Calculated properties

DFT (PBEsol) predicts that cubic perovskite TiPbO3 has a shear modulus (Hill average) of 98.79 GPa, a Young's modulus (Hill average) of 252.8 GPa, an elastic constant C11 of 321.4 GPa, an elastic constant C12 of 126.2 GPa and an elastic constant C44 of 99.60 GPa. When TiPbO3 (Pm-3m) is measured, the C11 is 234 GPa (cubic paraelectric, 783 K) and the C44 is 62 GPa (cubic paraelectric, 783 K). When TiPbO3 (P4mm) is measured, the Young's modulus is 81 GPa (298 K).